We ran LAK on r2SCAN geometries on an H atom (of a hydroxyl; nearest O at 0.968 and 2.46 Å; its O has Zn at 1.96 Å (which has 4 O), Zn at 2.01 Å (5 O)) at an O vacancy holding two H (charge +2; as one H on metal and a hydroxyl; the missing O was bonded to 1 In, 1 Ga and 1 Zn; nearest metals In at 2.0 Å, Ga at 2.0 Å, Zn at 2.5 Å, Zn at 2.9 Å and Ga at 2.9 Å) in amorphous InGaZnO4 (cooled at 3 K/ps) (remark: such values missed their lab check, which had only other elements; a learned potential made the glass) and found that its ²H QCC (C_Q) is 0.296 MHz and its asymmetry parameter η of the electric field gradient tensor is 0.02. When the reaction O-H* + SnCl4 → O-SnCl3* + HCl on amorphous SiO2 surface bearing 4.1 OH groups per nm² (1.45 nm² of surface per supercell) is calculated with r2SCAN+rVV10 (remark: not checked against measurements; one patch of a glass that a learned potential made; the slab has a lower form), the E(adsorbed products) − E(separated reactants) is -0.06 eV, the ΔE, separated reactants → separated products is 0.31 eV and the energy of desorption of the volatile product is 0.36 eV.